DFT results

* Bi₈O₈Te₃Se in C2/m: PBEsol heat of formation -1.0 eV/atom
* orthorhombic silicon disulfide: PBE+D3(BJ) heat of formation -0.7 eV/atom; vs expt.: formation enthalpy = -250.6 kJ/mol (298 K)
* MoTa₆ in C2/m: PET-OMat-S (machine-learned potential) heat of formation -0.1 eV/atom
* ordered Hf₀.₅Zr₀.₅Si₀.₅Ge₀.₅O₄ in I4̄m2: PBEsol heat of formation -3.0 eV/atom
* AlGa₃In₂SbAs₅ in Cm: PBEsol heat of formation -0.2 eV/atom
* MnNi in R3̄m: PBEsol (remark: doubtful) heat of formation 0.1 eV/atom
* In₂Mg₅ in C2/m: PBE heat of formation -0.1 eV/atom
* ordered In₀.₂₅Ga₀.₇₅Se in P2₁/m: r²SCAN+D3(BJ) heat of formation -0.7 eV/atom
* Ge₅Si in P3m1: PBE heat of formation 0.0 eV/atom
* GeSi₂N₄ in P2₁/m: PBE (remark: doubtful: it includes the strain energy of another functional's geometry) heat of formation -0.7 eV/atom
* rock-salt calcium telluride in Fm3̄m: PET-OMAD-S (machine-learned potential) heat of formation -1.7 eV/atom; vs expt.: formation enthalpy = -63 kcal/mol
* GaAlAsSb in Cm: rVV10 (remark: doubtful: it includes the strain energy of another functional's geometry) heat of formation -0.2 eV/atom
* Cr₂CaS₄ in Fd3̄m: PBE heat of formation -1.0 eV/atom
* ordered Hf₀.₅Zr₀.₅O₂ in Pc: PBE (remark: doubtful: it includes the strain energy of another functional's geometry) heat of formation -3.4 eV/atom
* Na3AsP2H18 in P-3m1: PET-OMat-S (machine-learned potential) heat of formation 0.1 eV/atom
* ordered Ba₀.₅Ca₀.₅MoO₄ in I4̄: LDA (remark: doubtful: it includes the strain energy of another functional's geometry) heat of formation -2.8 eV/atom
* HfS₃ (hafnium trisulfide) in P2₁/m: LDA heat of formation -1.5 eV/atom
* BiPt₄Sb₇ in R3: SCAN (remark: doubtful: it includes the strain energy of another functional's geometry) heat of formation -0.6 eV/atom
* SnSb₂Te₄ in R3̄m: LDA heat of formation -0.2 eV/atom; vs expt.: formation enthalpy = -140.4 kJ/mol (298 K, EMF)
* ordered AgGaSe₁.₅S₀.₅ in C2: PBEsol heat of formation -0.4 eV/atom
* LiAsSe₂ in Cc: PW91 (remark: doubtful: it includes the strain energy of another functional's geometry) heat of formation -0.6 eV/atom
* ZrCl₄ (zirconium(IV) chloride) in P2/c: revPBE (remark: doubtful: it includes the strain energy of another functional's geometry) heat of formation -1.8 eV/atom; vs expt.: formation enthalpy = -980.5 kJ/mol (single crystal, 298 K)
* 2H-tungsten telluride in P6₃/mmc: rev-vdW-DF2 heat of formation -0.1 eV/atom; vs expt.: WTe2 (Pmn21): formation enthalpy = -38 kJ/mol (single crystal, 298.15 K, fluorine combustion calorimetry)
* ordered Hf₀.₅Ti₀.₅ in C2/m: WC (remark: doubtful: it includes the strain energy of another functional's geometry) heat of formation 0.0 eV/atom